Computed values

When OH⁻-mediated Si–N bond breaking in the SiF3-NHSiH3 cluster model of silicon nitride in water (associative pathway, 3 additional explicit waters, etchant concentration 1 mol/L) is calculated with B3LYP-D4/C-PCM (remark: this method missed its lab check; ωB97M-V's Si-N barriers are far below those from measured etch rates), the G(top) − G(bottom) at 25 °C for the two points that set the ωB97M-V barrier is 56.9 kJ/mol.